Computed values

Q: What does DFT (PBEsol) give for a single Pd adatom at a type-A step edge (square microfacet) of Rh(111)?
A: The dNN(Rh) at the step foot is 2.59 Å, the q_Bader at the step foot is -0.07 e and the unsigned Hirshfeld atomic spin moment at the foot of the step is 0.00 μ_B.